First-principles data

beta-Ga2O3 by DFT-r2SCAN → calculated band-gap energy 3.02 eV; vs experimental value: band gap 4.9 eV (monoclinic)
BaTa2O6 (P-31m) by DFT-r2SCAN → net magnetization 0.00 μB/atom
trigonal GaBaGeH (P3m1, trigonal) by r2SCAN+rVV10 → net magnetization 0.00 μB/atom
tetragonal La2SbSe(110) surface (P4/mmm, tetragonal) by r2SCAN+rVV10 → vacuum work function 2.99 eV
orthorhombic AuSc2 (Pnma, orthorhombic) by DFT-r2SCAN → bulk modulus B0 91 GPa
tetragonal Au4Sc(121) surface (I4/m, tetragonal) by DFT-r2SCAN → vacuum work function 4.66 eV
HfAu2Zn (Fm-3m), (110) surface by r2SCAN+rVV10 → surface energy 1.70 J m⁻²
orthorhombic Os2CeB2 (Fddd, orthorhombic), compare: elements by DFT-PBE → V_atom (PBE) 14.99 Å^3/atom, PBE formation energy -0.463 eV per atom, highest PBE-calculated magnetic moment on any atom 0.00 μ_B
monoclinic Zr2ON2 (C2/m, monoclinic), antimony-for-zirconium substitution (SbZr) by DFT-r2SCAN → FWHM of the defect emission band at 300 K 0.54 eV, HR factor of the defect 12.1
cubic Ga27As26Se (F-43m, cubic) by DFT-r2SCAN → net magnetization 0.00 μB/atom
D022 Al3Ti(001) surface by r2SCAN+rVV10 → surface energy 2.13 J m⁻²
cubic SnTi3C(100) surface (Pm-3m, cubic) by r2SCAN+rVV10 → surface energy 1.82 J m⁻²
Zn16SbS15 (I-43m), (110) surface, another cut by DFT-r2SCAN → surface energy 0.50 J m⁻²
Mg26ZnO27 (Fm-3m) by DFT-HSE06 → calculated band-gap energy 6.35 eV
trigonal ordered In0.0625Ga0.9375N (P3m1, trigonal) by r2SCANh → net magnetization 0.00 μB/atom
beta-MoB2(10-14) surface by r2SCAN+rVV10 → vacuum work function 4.84 eV
Heusler InAu2Sc by DFT-PBEsol → formation energy from the elements -0.67 eV per atom
orthorhombic Os8Y3B6 (Fmmm, orthorhombic) by r2SCAN+rVV10 → net magnetization 0.00 μB/atom
trigonal GaYCl (P-3m1, trigonal) by r2SCAN+rVV10 → D_calc 4.50 g/cm³, ΔE vs. competing phases -6 meV/atom, E_coh 4.53 eV per atom, N(EF) 0.16 per eV per atom
hexagonal TaB2(10-11) surface by r2SCAN+rVV10 → vacuum work function 4.51 eV; vs experimental value: TaB2 (P6/mmm): work function 4.09 eV (298 K)
tetragonal Mg2CeSi2 (P4/mmm, tetragonal) by DFT-r2SCAN → formation energy from the elements -0.48 eV per atom
tetragonal Y2AsSe (P4/mmm, tetragonal) by r2SCAN+rVV10 → net magnetization 0.00 μB/atom
cubic Zn16AsS15 (I-43m, cubic) by DFT-r2SCAN → D_calc 4.21 g/cm³, ΔE vs. competing phases 42 meV/atom, E_coh 3.10 eV per atom, N(EF) 0.28 per eV per atom
Y2Ir2Cd (Immm) by DFT-r2SCAN → mean atomic volume 21.4 Å^3/atom
β-Li3PO4, gap: HSE06, wavelength: 589, thickness: 500 by an independent-particle absorption spectrum (r2SCAN, shifted to HSE06's gap) → calculated absorption onset offset E_onset − Eg 0.76 eV, variation of the optical absorption onset with polarisation 0.09 eV, abs. coeff. (589 nm) 0.00 per μm, photovoltaic efficiency limit for an absorber thickness of 500 nm 0.0 %, refractive index at 589 nm 1.57, birefringence (λ = 589 nm) 0.003; vs experimental value: refractive index 1.567 (lithiophosphate, at 589 nm, greatest principal value)
tetragonal AlZn3 (I4/mmm, tetragonal) by r2SCAN+rVV10 → rigidity modulus 15 GPa, Young modulus 43 GPa
hexagonal GaN by DFT-HSE06 → calculated band-gap energy 3.16 eV; vs experimental value: band gap 3.3 eV (wurtzite)
cubic InRhLi2(110) surface (F-43m, cubic) by r2SCAN+rVV10 → vacuum work function 3.88 eV
rhombohedral AgBa2O2Cl (R-3m, rhombohedral) by r2SCAN+rVV10 → mean atomic volume 25.6 Å^3/atom
LaGeBr (P-3m1) by r2SCAN+rVV10 → interlayer sliding barrier 1.53 meV/Å², energy barrier for interlayer sliding at the more resistant gap if two exist 1.53 meV/Å²
trigonal ordered Sc0.0625Ga0.9375N (P3m1, trigonal) by r2SCANh → calculated band-gap energy (incl. SOC) 3.21 eV, D_calc 5.95 g/cm³, ΔE vs. competing phases 37 meV/atom
tetragonal Ir2SrGe2 (I4/mmm, tetragonal) by r2SCAN+rVV10 → D_calc 10.93 g/cm³, ΔE vs. competing phases -101 meV/atom, E_coh 5.77 eV per atom, N(EF) 0.24 per eV per atom